First-principles data

At the r²SCAN level, VPtGa (P6₃/mmc) (remark: not the ground state; doubtful) shows a density of states within about 0.2 eV of the Fermi level of 1.011 states/eV per atom.
According to r²SCAN+SOC, Ti₄IrAg (P4/mmm) (at 2 GPa) has a density of states within about 0.2 eV of the Fermi level of 0.485 states/eV per atom.
At the PBEsol level, HfMgAl₂ (P4/mmm) (on the lattice of HfZnAl2) shows a density of states within about 0.2 eV of the Fermi level of 0.266 states/eV per atom, a mean Fermi velocity of 7.580 10⁵ m/s, a Drude plasma energy (mean over directions) of 5.462 eV, a Drude plasma energy (in the basal plane) of 5.384 eV, a Drude plasma energy (along c) of 5.615 eV and a resistivity times mean free path, ρλ (mean over directions) of 14.75 10⁻¹⁶ Ω m².
According to HSE06, PtAu3 (P4/mmm) (on the lattice of NiAu3) has a density of states within about 0.2 eV of the Fermi level of 0.253 states/eV per atom and a mean Fermi velocity of 10.88 10⁵ m/s.
At the r²SCAN level, Y₂SbO₂ (I4/mmm) (on the lattice of Y2BiO2) shows a density of states within about 0.2 eV of the Fermi level of 0.131 states/eV per atom.
At the r²SCAN+D3(BJ) level, Nb₃MoO₆ (R3) shows a density of states within about 0.2 eV of the Fermi level of 0.643 states/eV per atom.
At the PBEsol level, PdGaSn (F-43m) (on the lattice of PdAlSn) shows a density of states within about 0.2 eV of the Fermi level of 0.334 states/eV per atom and a mean Fermi velocity of 10.52 10⁵ m/s.
According to r²SCAN, Ga4AlN2As3 (R3m) (+1% biaxial strain in the (0001) plane) has a density of states within about 0.2 eV of the Fermi level of 0.090 states/eV per atom, an energy relative to the unstrained cell of 2.033 meV/atom and a mean in-plane stress, positive in tension of 1.784 GPa.
At the r²SCAN+SOC level, hcp iridium (+3.6% biaxial strain in the (11-20) plane, other dimensions held) shows a density of states within about 0.2 eV of the Fermi level of 1.300 states/eV per atom and a mean Fermi velocity of 4.519 10⁵ m/s.
According to BEEF-vdW, rhenium diboride (R-3m) (-0.8% biaxial strain in the (10-10) plane) has a density of states within about 0.2 eV of the Fermi level of 0.293 states/eV per atom, an energy relative to the unstrained cell of 2.661 meV/atom and a mean in-plane stress, positive in tension of -5.790 GPa.
At the LDA level, PdSnSb₂ (Cmmm) shows a density of states within about 0.2 eV of the Fermi level of 0.548 states/eV per atom and a mean Fermi velocity of 7.822 10⁵ m/s.
According to optB88-vdW, indium trihydride (Immm) has a density of states within about 0.2 eV of the Fermi level of 0.227 states/eV per atom and a mean Fermi velocity of 4.475 10⁵ m/s.
At the HSE06 level, MgCuAl (Imma) (at 20 GPa) shows a density of states within about 0.2 eV of the Fermi level of 0.175 states/eV per atom.
According to LDA, PdAgO₂ (Pmmm) (+1% biaxial strain in the (001) plane) has a density of states within about 0.2 eV of the Fermi level of 0.423 states/eV per atom and a mean Fermi velocity of 3.297 10⁵ m/s.
At the LDA level, TaNbCu₃In₃ (P4mm) shows a density of states within about 0.2 eV of the Fermi level of 0.491 states/eV per atom.
According to r²SCAN+SOC, Hf₄CuN₂S (P-6m2) has a density of states within about 0.2 eV of the Fermi level of 0.367 states/eV per atom.
At the WC level, FeSi2 (Fm-3m) (+3.6% biaxial strain in the (001) plane, other dimensions held) shows a density of states within about 0.2 eV of the Fermi level of 0.941 states/eV per atom, a mean Fermi velocity of 3.818 10⁵ m/s, an energy relative to the unstrained cell of 36.10 meV/atom and a mean in-plane stress, positive in tension of 11.65 GPa.
At the vdW-DF3-opt2 level, Cu₃AsSe₄ (P-43m) (at 1 GPa) shows a density of states within about 0.2 eV of the Fermi level of 0.434 states/eV per atom.
According to PBEsol, HfZrSn (I4mm) (on the lattice of HfNbSn) has a density of states within about 0.2 eV of the Fermi level of 0.664 states/eV per atom, a mean Fermi velocity of 3.056 10⁵ m/s, a Drude plasma energy (mean over directions) of 2.900 eV, a Drude plasma energy (in the basal plane) of 2.510 eV, a Drude plasma energy (along c) of 3.554 eV and a resistivity times mean free path, ρλ (mean over directions) of 21.99 10⁻¹⁶ Ω m².
At the HSE06 level, LaPtTe (P-6m2) shows a density of states within about 0.2 eV of the Fermi level of 0.600 states/eV per atom, a mean Fermi velocity of 4.382 10⁵ m/s, a shear modulus (Hill average) of 45.00 GPa, a Young's modulus (Hill average) of 116.5 GPa, an elastic constant C11 of 186.7 GPa and an elastic constant C12 of 98.91 GPa.
At the HSE03 level, InAl₂NSb₂ (Cm) shows a density of states within about 0.2 eV of the Fermi level of 0.211 states/eV per atom.
According to HSE06, Ba₂MoZnN (P4/mmm) has a density of states within about 0.2 eV of the Fermi level of 0.381 states/eV per atom, a spin polarisation near the Fermi level of -0.32 % and a largest spin moment on one atom of 2.121 μB.
At the r²SCAN level, Ti₂VGeSi₅ (C2) shows a density of states within about 0.2 eV of the Fermi level of 0.325 states/eV per atom.
According to LDA, Ti₄GaC₂S (P-6m2) has a density of states within about 0.2 eV of the Fermi level of 0.282 states/eV per atom.
According to LDA, SrInB₂O₆ (R-3) has a density of states within about 0.2 eV of the Fermi level of 0.544 states/eV per atom.
At the r²SCAN+rVV10 level, Co₂NiAl (P4/mmm) (-1% uniaxial strain along [110]) shows a density of states within about 0.2 eV of the Fermi level of 0.646 states/eV per atom, a mean Fermi velocity of 2.592 10⁵ m/s, a spin polarisation near the Fermi level of -63.42 % and a largest spin moment on one atom of 1.659 μB.
According to LDA, Ti₄InO₂S (P-6m2) (on the lattice of Ti4InN2S) has a density of states within about 0.2 eV of the Fermi level of 0.687 states/eV per atom.
At the vdW-DF3-opt2 level, Hf₃BN₂ (Immm) shows a density of states within about 0.2 eV of the Fermi level of 0.232 states/eV per atom.
At the r²SCAN level, Al₂SbAs (P4/mmm) (+1.2% uniaxial strain along [110]) shows a density of states within about 0.2 eV of the Fermi level of 0.495 states/eV per atom, a mean Fermi velocity of 6.070 10⁵ m/s, an energy relative to the unstrained cell of 0.827 meV/atom and a uniaxial stress, positive in tension of 1.292 GPa.
According to PBEsol, RuIrGa₂ (P4/mmm) (remark: doubtful: the average over energy may be far from the value at the Fermi level itself, and can even change the other way) has a density of states within about 0.2 eV of the Fermi level of 0.460 states/eV per atom.
According to PBEsol, Zr₃NbSi₂C₂ (P3m1) has a density of states within about 0.2 eV of the Fermi level of 0.475 states/eV per atom.
According to mBEEF, Ti2PdN (P63/mmc) has a density of states within about 0.2 eV of the Fermi level of 0.725 states/eV per atom.